Computed values

Sb substituting for As in GaAl3P2As2 (Amm2) (1 in 8) was studied in DFT-r2SCAN, where its cell length a equals 3.962 Å, its length of lattice vector b equals 7.918 Å, its unit cell dimension c equals 11.20 Å, its average bond length at the dopant site (4 nearest neighbors) equals 2.585 Å and its ΔV/V (per-atom volumes) equals 1.633 %.

Within DFT-r2SCAN, Mg$_{2}$RhSi (P6$_{3}$/mmc, no. 194) is found to have a cell length a of 4.165 Å, a unit cell dimension c of 8.879 Å, a volumetric mass density of 4.472 g/cc, a mean NN distance of 2.608 Å and a shortest interatomic distance d$_{min}$ of 2.405 Å.

ordered In$_{0.5}$Al$_{0.5}$As$_{0.5}$Sb$_{0.5}$ (P3m1, no. 156) was studied in DFT-HSE06, where its cell length a equals 4.319 Å, its unit cell dimension c equals 14.24 Å, its volumetric mass density equals 4.885 g/cc, its mean NN distance equals 2.598 Å and its shortest interatomic distance d$_{min}$ equals 2.469 Å.

Within DFT-r2SCAN, S substituting for Se (site 2 of 2) in Ba4Se2IBr (P2/m) (1 in 8) is found to have a cell length a of 8.141 Å, a length of lattice vector b of 4.708 Å, a unit cell dimension c of 8.323 Å, an average bond length at the dopant site (6 nearest neighbors) of 3.139 Å and a ΔV/V (per-atom volumes) of -0.707 %.

The Br$_{\mathrm{Te}}$ defect (site 4 of 4) in a sheet of ordered Zr$_{0.5}$Ti$_{0.5}$SeTe (1 of 12 replaced) was studied in DFT-r2SCAN, where its cell length a equals 3.774 Å, its length of lattice vector b equals 13.16 Å, its geometric thickness (center to center of the outermost atoms) equals 3.730 Å, its average bond length at the dopant site (3 nearest neighbors) equals 2.810 Å and its per-atom area change ΔA/A$_{0}$ equals -0.258 %.

The Cl$_{\mathrm{S}}$ defect (next to 3 Sn) in S$_{4}$Se$_{4}$Sn$_{3}$Zr (C2/m, no. 12) (1 of 8 replaced) was studied in DFT-r2SCAN, where its cell length a equals 13.16 Å, its length of lattice vector b equals 7.554 Å, its unit cell dimension c equals 7.708 Å, its average bond length at the dopant site (3 nearest neighbors) equals 2.805 Å and its ΔV/V (per-atom volumes) equals 1.107 %.

Within DFT-r2SCAN, Ir substituting for Sn in chalcopyrite ZnSnAs2 (I-42d) (10% Ir) is found to have a cell length a of 5.835 Å, a unit cell dimension c of 11.71 Å, an average bond length at the dopant site (4 nearest neighbors) of 2.375 Å and a ΔV/V (per-atom volumes) of -1.415 %.

Hf$_{2}$Nb$_{2}$Zn (I4/mmm, no. 139) was studied in DFT-r2SCAN, where its cell length a equals 3.347 Å, its unit cell dimension c equals 16.68 Å, its volumetric mass density equals 10.81 g/cc, its mean NN distance equals 2.853 Å and its shortest interatomic distance d$_{min}$ equals 2.799 Å.

The Pd$_{\mathrm{Mn}}$ defect in C38-type manganese aluminum germanide (1 of 8 replaced) was studied in DFT-r2SCAN, where its cell length a equals 3.920 Å, its unit cell dimension c equals 5.955 Å, its average bond length at the dopant site (12 nearest neighbors) equals 2.700 Å and its ΔV/V (per-atom volumes) equals 2.704 %.

Al substituting for Sn in LaPt3Sn (P2) (1 in 6) was studied in DFT-r2SCAN, where its cell length a equals 4.177 Å, its length of lattice vector b equals 6.056 Å, its unit cell dimension c equals 4.181 Å, its average bond length at the dopant site (5 nearest neighbors) equals 2.496 Å and its ΔV/V (per-atom volumes) equals -1.370 %.

Hf$_{2}$S$_{8}$TaZr (P2/m, no. 10) was studied in r²SCAN+D3(BJ), where its cell length a equals 6.190 Å, its length of lattice vector b equals 3.561 Å and its unit cell dimension c equals 11.76 Å.

The Mo$_{\mathrm{V}}$ defect in Sn$_{2}$Ta$_{5}$V (P$\bar{4}$m2, no. 115) (1 of 4 replaced) was studied in DFT-r2SCAN, where its cell length a equals 5.263 Å, its unit cell dimension c equals 5.215 Å, its average bond length at the dopant site (14 nearest neighbors) equals 3.059 Å and its ΔV/V (per-atom volumes) equals 0.184 %.

Within DFT-r2SCAN, the Ag$_{\mathrm{Mg}}$ defect (site 1 of 3) in Ga$_{3}$Mg$_{3}$Zr$_{2}$ (Pmmm, no. 47) (1 of 12 replaced) is found to have a cell length a of 4.020 Å, a length of lattice vector b of 4.219 Å, a unit cell dimension c of 8.736 Å, an average bond length at the dopant site (12 nearest neighbors) of 2.963 Å and a ΔV/V (per-atom volumes) of -0.473 %.

The Mn$_{\mathrm{Ni}}$ defect (4-fold site) in As$_{4}$Ca$_{2}$CoNi$_{3}$ (C222, no. 21) (1 of 9 replaced) was studied in DFT-r2SCAN, where its cell length a equals 5.843 Å, its length of lattice vector b equals 5.819 Å, its unit cell dimension c equals 9.744 Å, its average bond length at the dopant site (4 nearest neighbors) equals 2.541 Å and its ΔV/V (per-atom volumes) equals 2.232 %.

NiSi$_{11}$Zr$_{12}$ (Imm2, no. 44) was studied in DFT-r2SCAN, where its cell length a equals 7.487 Å, its length of lattice vector b equals 11.36 Å and its unit cell dimension c equals 9.950 Å.

ordered Ba$_{0.5}$Ca$_{0.5}$Te$_{2}$ (P4/nbm, no. 125) was studied in DFT-HSE06, where its cell length a equals 7.013 Å, its unit cell dimension c equals 8.537 Å, its volumetric mass density equals 5.440 g/cc, its mean NN distance equals 3.000 Å and its average distance from Ba to its 8 nearest neighbors equals 3.575 Å.

Al$_{2}$Co$_{4}$NiPt (C2/m, no. 12) was studied in DFT-PBEsol, where its cell length a equals 8.126 Å, its length of lattice vector b equals 3.587 Å and its unit cell dimension c equals 7.110 Å.

Ga$_{2}$SnTe (I$\bar{4}$2d, no. 122) was studied in DFT-r2SCAN, where its cell length a equals 6.194 Å, its unit cell dimension c equals 12.50 Å, its volumetric mass density equals 5.345 g/cc, its mean NN distance equals 2.658 Å and its shortest interatomic distance d$_{min}$ equals 2.625 Å.

The Cu$_{\mathrm{Sn}}$ defect in HgPbSn$_{2}$Te$_{4}$ (Pmmm, no. 47) (1 of 8 replaced) was studied in DFT-r2SCAN, where its cell length a equals 4.452 Å, its length of lattice vector b equals 6.285 Å, its unit cell dimension c equals 8.971 Å and its ΔV/V (per-atom volumes) equals -1.478 %.

The Cd$_{\mathrm{Bi}}$ defect in Bi$_{2}$MnS$_{4}$ (I4$_{1}$/amd, no. 141) (1 of 8 replaced) was studied in DFT-PBEsol, where its cell length a equals 7.785 Å, its unit cell dimension c equals 11.02 Å, its average bond length at the dopant site (6 nearest neighbors) equals 2.692 Å and its ΔV/V (per-atom volumes) equals -2.600 %.

Within DFT-r2SCAN, Ge$_{2}$InO$_{7}$Sc (C2, no. 5) is found to have a cell length a of 6.657 Å, a length of lattice vector b of 8.754 Å and a unit cell dimension c of 4.924 Å.

Ba6Mg2In (Fmmm) was studied in DFT-r2SCAN, where its cell length a equals 6.177 Å, its length of lattice vector b equals 15.54 Å, its unit cell dimension c equals 18.56 Å, its volumetric mass density equals 3.680 g/cc, its mean NN distance equals 3.668 Å and its shortest interatomic distance d$_{min}$ equals 3.653 Å.

Within DFT-r2SCAN, Sr2ZrPbO6 (P21/c) is found to have a cell length a of 5.828 Å, a length of lattice vector b of 5.910 Å and a unit cell dimension c of 10.12 Å.

Within DFT-r2SCAN, GeSe$_{3}$Sr (C2/m, no. 12) is found to have a cell length a of 12.35 Å, a length of lattice vector b of 9.468 Å and a unit cell dimension c of 4.845 Å.

Within DFT-r2SCAN, the Sr$_{\mathrm{Ba}}$ defect in Al$_{7}$Ba$_{2}$Zn (P$\bar{4}$m2, no. 115) (1 of 8 replaced) is found to have a cell length a of 4.521 Å, a unit cell dimension c of 11.34 Å, an average bond length at the dopant site (16 nearest neighbors) of 3.530 Å and a ΔV/V (per-atom volumes) of -0.813 %.

Within DFT-r2SCAN, Zn substituting for Si (site 4 of 4) in 8H-SiC (P63mc) (12.5% Zn) is found to have a cell length a of 3.072 Å, a unit cell dimension c of 20.71 Å, an average bond length at the dopant site (4 nearest neighbors) of 2.071 Å and a ΔV/V (per-atom volumes) of 2.490 %.

AlGaNP (Pmc2$_{1}$, no. 26) was studied in DFT-HSE06, where its cell length a equals 3.512 Å, its length of lattice vector b equals 6.049 Å, its unit cell dimension c equals 5.681 Å, its volumetric mass density equals 3.899 g/cc, its mean NN distance equals 2.040 Å and its shortest interatomic distance d$_{min}$ equals 1.897 Å.

Within DFT-r2SCAN, Cu$_{2}$NiO$_{5}$Si (C2/m, no. 12) is found to have a cell length a of 9.317 Å, a length of lattice vector b of 6.230 Å and a unit cell dimension c of 7.925 Å.

Within DFT-PBEsol, Ag$_{2}$Au$_{2}$GaSn$_{7}$ (P1, no. 1) (two widely spaced dopants) is found to have a cell length a of 9.201 Å, a length of lattice vector b of 9.287 Å, a unit cell dimension c of 9.312 Å and a shortest Ga···Ga pair distance d$_{min}$ of 5.584 Å.

Within DFT-r2SCAN, the Sb$_{\mathrm{Sn}}$ defect (site 1 of 8) in AuCuSn$_{2}$ (P3m1, no. 156) (1 of 24 replaced) is found to have a cell length a of 4.259 Å, a unit cell dimension c of 21.11 Å, an average bond length at the dopant site (6 nearest neighbors) of 2.798 Å and a ΔV/V (per-atom volumes) of 0.174 %.

The Ga$_{\mathrm{In}}$ defect (next to 6 Au and 4 Cu) in Au$_{3}$CuIn$_{2}$ (P4mm, no. 99) (1 of 8 replaced) was studied in DFT-r2SCAN, where its cell length a equals 3.596 Å, its unit cell dimension c equals 8.406 Å, its average bond length at the dopant site (10 nearest neighbors) equals 2.807 Å and its ΔV/V (per-atom volumes) equals -1.271 %.

Within DFT-r2SCAN, Si substituting for As (site 3 of 7) in In4GaAl2As7 (Cm) (1 in 21) is found to have a cell length a of 13.87 Å, a length of lattice vector b of 4.185 Å, a unit cell dimension c of 12.55 Å, an average bond length at the dopant site (4 nearest neighbors) of 2.474 Å and a ΔV/V (per-atom volumes) of -0.003 %.